Simulation summary

Within PBE+D3(BJ), a sheet of orthorhombic CeLaTe6 (space group Amm2, No. 38) (1-layer) is found to have a cleavage energy E_cl of 0.53 J m⁻². Within LDA, a sheet of PtS2 (space group P-3m1) (3 layers) is found to have a cleavage energy E_cl of 0.33 J m⁻². A sheet of orthorhombic CrOCl (space group Pmmn, No. 59) (thickness of 2 layers) was studied in vdW-DF-C09, where its cleavage energy E_cl equals 0.32 J m⁻². A sheet of 1T-HfS2 (space group P-3m1, No. 164) (1-layer) was studied in vdW-DF-cx, where its cleavage energy E_cl equals 0.36 J m⁻².